r²SCAN predicts that Sr2Ir3AuGa4 (P-4m2) has an elastic constant (C11) of 149 GPa, an elastic constant (C12) of 67.7 GPa, an elastic constant (C13) of 109 GPa, an elastic constant (C33) of 162 GPa, an elastic constant (C44) of 42.3 GPa and an elastic constant (C66) of 11.3 GPa.